According to DFT-r2SCAN, Y$_{5}$AsP$_{3}$ in Cm has a bulk modulus of 73 GPa, a shear modulus of 50 GPa and a Young's modulus of 121 GPa.
At the DFT-r2SCAN level, MnAl(AsO$_{4}$)$_{2}$ in C2 shows a bulk modulus of 23 GPa, a shear modulus of 24 GPa and a Young's modulus of 53 GPa.